Calculated properties

crystal & space group & system & theory & remark & ε∞ (isotropic average) & lab value \\
\hline
wurtzite InP & P63mc & under uniaxial strain of +2% in the [0001] direction & DFT-r2SCAN & doubtful & 9.527 & unstrained InP (F-43m): electronic permittivity = 9.56 \\